Computed values

| formula | space group | system | theory | remark | relative energy E_rel (reference: R3m ordering) [meV per atom] |
|---|---|---|---|---|---|
| WMo3Se8 | Cm, no. 8 | - | RPA@r2SCAN | - | -3.914 |
| ZnHgSe2 | Ima2, no. 46 | - | PET-OMat-S (machine-learned potential) | - | -6.532 |
| CaBaSeTe | P2_1/m, no. 11 | Pm-type order, 50% pairs of dissimilar atoms | DFT-PBEsol | - | -1.800 |
| SnInAu2 | Cm, no. 8 | - | DFT-r2SCAN | doubtful | 21.54 |